{"compound": "initially bare ZrN(100), after adsorbing 4.8 F per nm²", "system": "reaction F(g) → F(surface), 0.84 nm² cell", "method": "RPBE//r²SCAN+rVV10", "remark": "not checked against measurements", "mean differential reaction energy over the range from zero to this coverage [eV]": -5.60}
{"compound": "aqueous-phase Ge–O hydrolysis of GeF3-OSiH3, a cluster mimicking the oxide on SiGe, with H3O⁺ as the acid", "system": "3 additional explicit water molecules, 1 M etchant, associative mechanism", "method": "r²SCAN-D4/SMD//B3LYP-D4", "remark": "this method missed its lab check", "Gibbs energy of activation at 25 °C taken as the largest increase from the reactants or any preceding minimum [kJ mol⁻¹]": 51.0, "log10(k_Eyring/s⁻¹) per bond at 25 °C with 1 mol/L etchant": 3.9}
{"compound": "reaction TaCp(NH)(CO)* → TaCp(NH)* + CO* on N-terminated ε-TaN(10-11)", "method": "optB88-vdW//rev-vdW-DF2", "remark": "this method puts whole depositions too far uphill", "energy of reaction with all species adsorbed separately [eV]": 0.48}
{"compound": "reaction Co(EtCp)2* + O* → Co(EtCp)* + cyclo[C(CH2CH3)(O)CHCHCHCH]* on Co(0001)", "method": "harmonic transition-state theory on rev-vdW-DF2", "remark": "this method missed its lab check on barriers; the program warned about an electronic state; the path may rise further; only an estimate, as no saddle converged", "log10(k_f/s⁻¹) at 200 °C, per site at unit coverages": -4.4, "log10(k_f/s⁻¹) at 300 °C, per site at unit coverages": -1.5, "log10(k_f/s⁻¹) at 400 °C, per site at unit coverages": 0.6, "300 °C reverse rate constant per site at unit coverages, log10(k/s⁻¹)": -3.9}
{"compound": "first transition state in the aqueous cleavage of the Si-O bond of Si(OH)2-O in the ring Si(OH)2O(SiH2O)3 (a cluster model of SiO2) by HO2⁻ (keeping its O-O bond)", "system": "3 further explicit waters, etchant at 1 mol/L, associative path; at this point: Si-O forms", "method": "ωB97M-V/SMD//B3LYP-D4", "WBI of the Si–O bond to the leaving group": 0.62, "q_IAO(central Si) [e]": 1.88, "IAO-derived partial atomic charge on the O being displaced [e]": -1.03, "Wiberg bond index (WBI) for the incipient Si–O bond": 0.22}
{"compound": "a-InGaZnO (In:Ga:Zn = 2:1:3)", "system": "In atom (with a share of the trapped electrons; neighbours O at 2.16, 2.17, 2.25, 2.26 and 2.61 Å; nearest metal Zn at 2.62 Å; 2.06 Å from the defect) at an O vacancy (charge 0; the missing O was bonded to 2 In and 1 Zn; nearest metals Zn at 1.3 Å, In at 2.1 Å, In at 2.2 Å, Ga at 2.9 Å and Ga at 3.0 Å)", "method": "HSE06 ΔSCF on r²SCAN geometries", "remark": "not checked against measurements; a learned potential made the glass", "In 3d core-level binding energy shift relative to the In average in the defect-free film [eV]": -0.70}
{"compound": "gallium zinc oxide (amorphous, 1 Ga per 1 Zn)", "system": "Zn atom (bonded to 4 O and 1 H; to 4 O without the defect; 2.11 Å from the defect) at interstitial H (charge -1; as H on metal; nearest metals Ga at 1.5 Å, Zn at 2.1 Å, Ga at 2.7 Å, Zn at 2.9 Å and Ga at 3.1 Å)", "method": "LAK on r²SCAN geometries", "remark": "such values missed their lab check; a learned potential made the glass; usually not the lowest form at this charge; includes a lasting rearrangement of the glass", "⁶⁷Zn quadrupole coupling C_Q (eQV_zz/h) [MHz]": -24.2}
{"compound": "wurtzite gallium mononitride", "system": "Fe_Ga–O_N complex, charge 0, spin 2, about Cs symmetry, nucleus: N with 3 Ga at 1.90 to 1.92 Å and 1 Fe at 2.07 Å, 2.07 Å from the atom with the most spin", "method": "r²SCAN on HSE06 geometries", "e²Qq/h (¹⁴N) [MHz]": -1.03, "atomic spin population (Voronoi partitioning) [electrons]": 0.062}
{"compound": "Al diffusion along the Σ13 (510)[001] symmetric tilt grain boundary in bcc Mo", "method": "r²SCAN", "remark": "this method missed its lab check; may depend on the cell's width", "E_m of the substitutional Al–Mo vacancy pair along [001] [eV]": 1.77, "Al interstitial/interstitialcy migration energy, [1-50] direction [eV]": 4.30}
{"compound": "fluorinated bixbyite-type Y2O3(111) with 3.1 F atoms/nm² in bridge sites", "system": "C atom (in C5HF6O2; bonded to 3 F and C; C-F 1.33 to 1.38 Å, C-C 1.53 Å) of reacted hexafluoroacetylacetone (enol) (split into C5HF6O2 (on Y) and H (on O)), adsorbate coverage of 0.52 per nm²", "method": "r²SCAN ΔSCF on r²SCAN+rVV10 geometries", "remark": "its lab check passed, but had no case like this; other products may be lower; less sure, as electrons probably drifted into a level that the hole pulls down", "C 1s core ionization energy (relative to the vacuum level of the surface with no adsorbate, calibrated using one experimental peak) [eV]": 297.71}
{"compound": "substitutionally In-doped w-CdS (P6₃mc), In_Cd at 1.39% site fraction of the Cd sublattice, 2.8×10²⁰ cm⁻³", "system": "ordered neutral dopants, r2SCAN+rVV10 lattice parameters of the pristine host, spin-orbit coupling neglected", "method": "r²SCAN", "remark": "the same calculation in HSE06 missed its lab check", "theoretical ΔE_g (undoped host, same electron density, jellium background) [eV]": -0.008, "blue shift of the absorption edge of the undoped host at the same electron concentration in jellium [eV]": 0.762, "Drude effective mass of the pure host with as many conduction electrons on a homogeneous positive background [m₀]": 0.304, "bare plasma frequency ω_p of the dopant-free host with equally many electrons in jellium [eV]": 1.12}
{"compound": "Ti5Si3-on-Ti5Si3(0001) thermal ALD (Si/Ti-terminated starting surface, TiF4 pulse, then Si2Cl6 pulse, then H2 pulse)", "system": "doses: 10 Pa for 2 s then 100 Pa for 10 s then 100 Pa for 10 s, with 5 s purges", "method": "a mean-field microkinetic model on r²SCAN+rVV10//rev-vdW-DF2 (worse than guessing on published processes)", "remark": "this model missed its lab check; some by-products' volatility is assumed; no growth of Ti5Si3, with solid TiF3 favoured; that may be false, as this functional puts deposition too far uphill", "net growth per cycle (GPC) of Si at 200 °C [atoms/nm²]": 0.00, "net growth per cycle (GPC) of Ti at 200 °C [atoms/nm²]": 0.00}
{"compound": "amorphous InGaZnO4 with a surface OH density of 6.9 nm⁻²", "system": "reaction O-H* + Sn(tBu)(NMe2)3 → O-Sn(tBu)(NMe2)2* + HNMe2 (first ligand exchange), cell area 1.16 nm²", "method": "r²SCAN+rVV10", "remark": "one patch of a glass that a learned potential made", "saddle-point distance R(H···N) of the bond formed in the reaction [Å]": 1.38, "saddle-point distance R(Sn···O) of the bond formed in the reaction [Å]": 2.24, "saddle-point distance R(O···H) of the bond broken in the reaction [Å]": 1.12, "saddle-point distance R(Sn···N) of the bond broken in the reaction [Å]": 2.22, "lower limit for the imaginary reaction-coordinate frequency of the activated complex [cm-1]": 469}
{"compound": "TS2 for Si–Ge cleavage in Si(GeH3)(OH)2-GeH3 (SiGe cluster model) by F⁻ in water", "system": "no further explicit waters, etchant at 1 mol/L, associative path; at this point: Si-Ge breaks", "method": "B3LYP-D4/C-PCM", "silicon–germanium separation along the bond to the leaving group [Å]": 2.996, "magnitude of the imaginary frequency ν‡ [cm-1]": 80}
{"compound": "unsupported (011) nanosheet comprising 8 cationic layers of orthorhombic Pca21-ZrO2", "system": "c is the polar axis, 1 O per 38 Å² exchanged for Cl on each surface (2 Cl per O), faces assigned from the as-cleaved polarization", "method": "r²SCAN+rVV10", "remark": "not checked against measurements; the film left that phase as it relaxed, and what it became depends on the search; the bare film is only metastable", "E_sub per substitution of 2 Cl for one O on the pristine slab, using HCl and producing H2O (negative when energetically favoured) [eV]": -2.798}
{"compound": "TaC (tantalum(IV) carbide)", "space_group": "Fm-3m, No. 225", "system": "unsupported 0.67-nm-thick nanosheet with (100) faces, made, conduction along [011] at 300 K, 3 atomic planes thick", "method": "RPBE on rescaled r²SCAN geometries", "remark": "not checked against measurements", "ballistic Landauer conductance per unit width at μ − E_F = -0.2 eV [G₀/nm]": 7.87, "ballistic Landauer conductance per unit width at μ − E_F = -0.1 eV [G₀/nm]": 8.27, "ballistic Landauer conductance per unit width at μ − E_F = +0.1 eV [G₀/nm]": 8.82, "ballistic Landauer conductance per unit width at μ − E_F = +0.2 eV [G₀/nm]": 9.03}
{"compound": "reaction Ni(iPr-amd)2(g) + 1/2 [AlCl3]2(g) + 1/2 H2(g) → NiAl(s) + 2 CH3CH(CH3)NC(CH3)NC(CH3)CH3(g) + 3 HCl(g)", "system": "iPr-amd: N,N'-diisopropylacetamidinate", "method": "RPBE//rev-vdW-DF2", "remark": "this method missed its lab check, putting depositions too far uphill", "reaction energy without zero-point or thermal corrections [eV]": 2.16, "reaction free energy at 200 °C with each gas at 1 bar [eV]": -0.59, "reaction free energy at 300 °C with each gas at 1 bar [eV]": -1.09, "reaction free energy at 400 °C with each gas at 1 bar [eV]": -1.58}
{"compound": "ZrSi2 (zirconium disilicide)", "space_group": "Cmcm, No. 63", "system": "Bi_Si defect, energetically preferred site among the inequivalent ones", "method": "PBEsol on r²SCAN geometries", "remark": "not checked against measurements", "solution energy of Bi relative to bulk Bi and bulk Si [eV]": 1.90}
{"compound": "(0001) face of α-quartz (SiO2), originally adsorbate-free and capped by Si-O-Si bridges, with 3.5 × 10¹⁴ O atoms/cm² each replaced by 2 Cl", "system": "reaction O(surface) + Cl2(g) → 2 Cl(surface) + 1/2 O2(g), 1.44 nm² supercell", "method": "rev-vdW-DF2//r²SCAN+rVV10", "remark": "not checked against measurements; a rebuilt layer, which a real surface needn't reach", "mean differential reaction energy over the range from zero to this coverage [eV]": 0.19}
{"compound": "monoclinic HfO2", "space_group": "P21/c", "system": "C on O's site next to La on Hf's site, on the O site with 3 Hf neighbours at a mean 2.08 Å, net spin 1 μB at charge +2 and 2 μB at charge +1, in a metastable form at charge +1", "method": "HSE", "remark": "it has rearranged away from the named sites; one charge is never the lowest (negative U); the host also self-traps holes; such energies were too low in their lab check", "vertical emission energy for radiative hole capture at charge state +1 [eV]": 2.95, "vertical photoionisation energy for hole release from charge state +2 [eV]": 5.06}
{"compound": "HCOO adsorbed on Ru(10-15) precovered with 0.6 cymene per nm²", "system": "1.69 nm² cell, cymene: p-cymene", "method": "RPBE//rev-vdW-DF2", "remark": "the same calculation in rev-vdW-DF2 missed its lab check on clean surfaces; the search may have missed a lower arrangement of the layer", "formation energy (gas-phase references: H2O, CH4, H2) [eV]": 0.97}
{"compound": "TaAl3 (tantalum trialuminide)", "space_group": "I4/mmm, No. 139", "system": "D022 lattice held at a constant hydrostatic tension of 2 GPa and strained in tension along [001], other stresses relaxed, stress and strain counted from the hydrostatically loaded state", "method": "r²SCAN", "remark": "past the first instability in r2SCAN", "volume change at 15% tensile strain [%]": 12.2, "volume change at 17.5% tensile strain [%]": 14.4, "volume change at 20% tensile strain [%]": 16.5, "volume change at 22.5% tensile strain [%]": 18.7, "volume change at 25% tensile strain [%]": 21.0, "volume change at 27.5% tensile strain [%]": 23.2}
{"compound": "bare Pt(111) surface", "system": "ordered monolayer of the phosphonic acid C6H7O3P (R-PO(OH)2 → RPO3* + H2, R = phenyl), 3.75 molecules per square nanometre, with 1 in the computational cell", "method": "r²SCAN+rVV10 on rev-vdW-DF2 geometries", "remark": "not checked against measurements", "grafting energy per molecule from the vapour onto the ungrafted surface (favourable when negative) [eV]": -0.35, "substrate work function before coating [eV]": 5.85}
{"compound": "Ti2CN", "space_group": "I41/amd, No. 141", "system": "chlorine interstitial migration, parallel to [001], the direction of highest diffusivity, at equilibrium Cl replaces one C and pushes it off its site", "method": "r²SCAN+rVV10 + harmonic transition-state theory on rescaled r²SCAN geometries and vibrations", "remark": "not checked against measurements; the lowest interstitial has a host atom off its site, which may take a high barrier to reach; in the undisturbed crystal it would dissolve less, bind to vacancies much more strongly and perhaps move faster; the small cell strains the interstitial, raising its energy; the small cell strains the saddle, raising its energy; a lower path may have been missed; most of the impurity would be trapped at vacancies, so a measured diffusivity would be lower; reaching this path from the most stable site may cost more", "log10 of the diffusion coefficient in m²/s at 100 °C": -65.5, "log10 of the diffusion coefficient in m²/s at 400 °C": -39.5, "log10 of the diffusion coefficient in m²/s at 800 °C": -27.6, "activation energy for diffusion from the Arrhenius slope at 400 °C [eV]": 4.30, "common logarithm of the diffusion frequency factor D₀ in m²/s at 400 °C": -7.4}